Simulation summary

- C₂H₂Cu₃I₂N₃ (space group No. 13): HSE06 calculated minimum direct band gap 3.65 eV, calculated SOC-corrected band gap 3.50 eV, calculated smallest direct gap including spin–orbit coupling (SOC) 3.57 eV
- Pd6AuSn (space group C2/m), 119Sn Mössbauer spectrum: r²SCAN chemical isomer shift of tin relative to SnO₂ or CaSnO₃ 1.42 mm/s, electric quadrupole splitting at the tin nucleus 0.16 mm/s, principal EFG component V_zz at the Sn site -1.69 ×10²¹ V/m², Sn-site field-gradient asymmetry parameter 0.82
- intermetallic FeNiGaAl (space group No. 47): r²SCAN free-carrier plasma energy without interband screening 2.28 eV, lowest of the three principal unscreened plasma energies 1.88 eV, lowest plasmon energy 18.62 eV, LSPR quality factor −ε′/ε″ (λ = 633 nm) 0.26, α_s (opaque sample) 42 %, VLT (10 nm film) 29 %
- RbRhPuS3 (space group P21/m): r2SCAN+rVV10 mean net atomic charge of Rb from Bader analysis 0.82 e, mean net atomic charge of Rh from Bader analysis 0.23 e, mean net atomic charge of Pu from Bader analysis 1.83 e, mean net atomic charge of S from Bader analysis -0.96 e
- NiMnPdS₄ (nickel manganese palladium sulfide) (space group No. 74): r²SCAN mean net atomic charge of Ni from Bader analysis 0.74 e, mean net atomic charge of Mn from Bader analysis 1.29 e, mean net atomic charge of Pd from Bader analysis 0.32 e, mean net atomic charge of S from Bader analysis -0.59 e
- intermetallic RuIr₃ (space group No. 221): r²SCAN free-carrier plasma energy without interband screening 10.15 eV, lowest plasmon energy 20.07 eV, LSPR quality factor −ε′/ε″ (λ = 633 nm) 0.54, α_s (opaque sample) 21 %, VLT (10 nm film) 9 %, average interband ε₂ between 800 and 2500 nm 46
- Sc2CoCu (space group P4/mmm): r²SCAN free-carrier plasma energy without interband screening 4.20 eV, lowest of the three principal unscreened plasma energies 2.75 eV, lowest plasmon energy 13.47 eV, α_s (opaque sample) 45 %, VLT (10 nm film) 33 %, width of the photon-energy range with hyperbolic dispersion 0.00 eV
- Pd6AlSn (space group P4/mmm): r²SCAN intensity reflection coefficient at 450 nm 64 %, intensity reflection coefficient at 550 nm 66 %, intensity reflection coefficient at 633 nm 64 %, intensity reflection coefficient at 650 nm 63 %
- Ta₃MnGa₂C₂ (tantalum manganese gallium carbide) (space group No. 156): r²SCAN 5d orbital population per Ta atom (occupied states) 3.9, E_F-referenced center of mass of the occupied Ta 5d partial DOS -3.76 eV, 3d orbital population per Mn atom (occupied states) 5.5, E_F-referenced center of mass of the occupied Mn 3d partial DOS -3.12 eV, 4s orbital population per Ga atom (occupied states) 1.2, E_F-referenced center of mass of the occupied Ga 4s partial DOS -6.89 eV
- MnPt12Zn3 (space group P4/mmm): r²SCAN B_0 233 GPa
- HgCdS₂ (mercury cadmium sulfide) (space group No. 122): r2SCAN+SOC hole-band spin splitting 0.00 meV, conduction band spin-splitting energy 0.00 meV, k-linear conduction-band spin-splitting coefficient 0.05 eV Å
- Mg₂SiO₄ (space group No. 70): r²SCAN mean net atomic charge of Mg from Bader analysis 1.77 e, mean net atomic charge of Si from Bader analysis 3.30 e, mean net atomic charge of O from Bader analysis -1.71 e